The point defect Pt(Au) (next to 5 Au, 4 Ca and 1 Sc) in tetragonal CaScAu4 (space group P4/mmm) (1 out of 16) was studied in hybrid DFT (HSE06), where its density of electronic states g(E) within roughly 0.4 eV on either side of the Fermi level equals 0.395 states/eV per atom. monoclinic ordered Hf0.25Zr0.75S2 (space group P2/m) was studied in HSE06+D3(BJ) (remark: doubtful), where its conduction-band effective mass equals 0.65 m_0. Within DFT (r2SCAN), Si substituting for Sb in Hf4C2SbTe (space group P-6m2) (1 in 4) is found to have a density of electronic states g(E) within roughly 0.4 eV on either side of the Fermi level of 0.317 states/eV per atom. Within MS-B86bl, the point defect Sn(Te) in β-tellurium(VI) oxide (1 out of 8) is found to have a substitutional energy of 1.63 eV.